Simulation summary

* near-interfacial H_i defect in a heterostructure of a-Al2O3 on bixbyite In2O3(001), 0.9 Å into the bixbyite In2O3 from interface 1, bonded to 1 O at charge +1, bonded to 1 Al + 1 In at charge -1: HISS (remark: one site in one model; a metastable level in HSE06; the same calculation in HSE06 missed its lab check) 0/-1 ionization level above the VBM of bixbyite In2O3 2.30 eV